orthorhombic TiCoAl (Cmcm), (110) slab, 10.9 Å film by DFT-r2SCAN => E_surf 2.44 J m-2
tetragonal MgLa2InN (P4/mmm), neutral V_{Mg}, 30-atom cell, from the pure elements by PET-OMAD-S (machine-learned potential) => defect formation energy 1.07 eV
hexagonal Ca3Sn (P6_3/m), (10-11) slab, 12.4 Å film by DFT-r2SCAN => average nearest-neighbor distance ⟨d_NN⟩ 3.217 angstrom, film thickness measured between the outermost atomic centers 12.32 angstrom, separation of the closest pair of atoms 3.135 angstrom
monoclinic Hf2ZrFe4Ge4 (C2/m), neutral Hf_{Ge} (6-fold site), 33-atom cell, from the pure elements by r²SCAN+rVV10 (remark: doubtful: it includes the strain energy of another functional's geometry) => defect formation energy 2.21 eV
tetragonal SrTe3 (P-42_1m) by AM05 => volume per atom 32.2 Å³ per atom
ScInN2 (Pm), Ga substituting for In (site 1 of 3), 1 in 6 by DFT-r2SCAN => lattice parameter a 5.592 angstrom, lattice parameter b 3.236 angstrom, c 7.839 angstrom, mean dopant-site bond length (CN = 6) 2.218 angstrom, lattice volume change on a per-atom basis -2.126 %
PrRh3B2 (P6/mmm) by DFT-PBEsol => theoretical density 10.04 g/cc, average nearest-neighbor distance ⟨d_NN⟩ 2.336 angstrom, mean bond length at the Pr site for 20-fold coordination 3.113 angstrom
orthorhombic ordered CsZn1.5Cd2.5PAs2 (Fmm2) by WC (remark: doubtful: it includes the strain energy of another functional's geometry) => formation energy referenced to the P4/mmm phases of CsZn4PAs2 and CsCd4PAs2 24.11 meV atom⁻¹
cubic ZnO2, Al_{Zn}, 1 in 16 by AM05 => total spin moment per cell 0.999 μB, maximum site-projected spin moment 0.056 μB
tetragonal Ni3CuAl2 (P4/mmm) by DFT-HSE06 => N(E) within ~0.2 eV of E_F 0.385 states/eV per atom
orthorhombic ordered BaS0.2Se0.8 (Immm), (100) slab, 9.2 Å film by HISS => ionization potential 4.71 eV
monoclinic GaNbO4 (P2/c) by DFT-r2SCAN => formation enthalpy -2.61 eV atom⁻¹
cubic Mg2SiO4 (Fd-3m), Pt_{Mg}, 1 in 16 by DFT-r2SCAN => substitution energy 7.57 eV
ZrTaRu, slab cut parallel to the (110) plane, about 11 Å thick, with Rh for the outermost Ru by DFT (LDA) => N(E) within ~0.2 eV of E_F 0.871 states/eV per atom
rhombohedral SnZrO3 (R-3), free-standing 2D crystal, 1 layer by DFT (LDA) => hole conductivity effective mass (directional harmonic mean) 1.581 m_e
trigonal PbClI (P3m1), free-standing 2D crystal, 4 layers by rev-vdW-DF2 (remark: doubtful) => ionization potential 6.16 eV